Task: estimate the TASK result for As_Ga near the Al2O3/cation-terminated In0.5Ga0.5As(001) interface (0.6 Å into the In0.5Ga0.5As from interface 1, its upper cation-terminated (001) face against Al2O3) (remark: one site in one model; a metastable level in HSE06; the same calculation in HSE06 missed its lab check).
Answer: ε(+2/+1) − E_VBM, In0.5Ga0.5As 0.34 eV